First-principles data

Task: estimate the LDA result for Sr2TiSnO6 (I4/m, no. 87).
Answer: V/N 12 Å³/atom